First-principles data

Formula  Symmetry  System  Theory  Remark  Result  measured
YPdAs  F-43m  -  r²SCAN  -  mean atomic volume 21.3 A^3/atom  -
Nb4AuAlC2  #187  -  r²SCAN  -  E_f -0.57 eV per atom  -
Ta2WTi3  #38  -  EAM (force field)  without LO-TO splitting  ω_max(Γ) 302 1/cm  -
Al3PAsSb  #156  -  DFT-LDA  -  compression modulus 71 GPa  -
Mg5ZnO6  P-3m1  -  HSE06+BSE  -  binding energy of the lowest Q = 0 exciton 0.600 eV; BSE refractive index at 589 nm 1.859  -
RbTaSI4  C2  -  PET-OMat-S+D3(BJ) (machine-learned potential)  -  frequency of the lowest Γ-point optical mode (negative values denote imaginary frequencies) 41.03 1/cm  -
KNaMgSiS4  #23  -  HSE  -  calculated Eg 4.38 eV  -
Eu2Bi3  #71  -  GGA-PBEsol  -  calculated Eg 0.00 eV  -
CaYTiPt2  #119  -  SCAN+rVV10  -  mean atomic volume 22.4 A^3/atom  -
Rb2PbZnF6  #225  external pressure of 2.5 GPa  mTASK  -  calculated Eg 6.11 eV  -
LaTi2Zn  #99  -  rev-vdW-DF2  -  near-Fermi-level density of states (DOS, window half-width ≈ 0.2 eV) 1.134 states/eV per atom; average band velocity magnitude at EF 2.931 10⁵ m/s  -
PtCu2Al  P4/mmm  -  r²SCAN  -  phonon resistivity ρph perpendicular to c at T = 300 K 8.413 uOhm cm; c-axis electron-phonon resistivity at 300 K 13.31 uOhm cm; dimensionless electron–phonon coupling λel-ph 0.371; 300 K electron mean free path 10.59 nm  -
NbNi2  Immm  +1.2% biaxial strain in the (001) plane  MS1  -  mean atomic volume 12.9 A^3/atom  -
RhNiMg2  #123  -  r²SCAN  -  near-Fermi-level density of states (DOS, window half-width ≈ 0.2 eV) 0.404 states/eV per atom; average band velocity magnitude at EF 5.306 10⁵ m/s  -
CsNaPtH2  #160  -  DFT-LDA  -  mean atomic volume 25.2 A^3/atom  -
InSb (indium antimonide)  -  -  r²SCAN  doubtful: the gap is so narrow that the bands may be crossed or inverted  calculated Eg 0.02 eV  band gap 0.17 eV (zincblende, 300 K)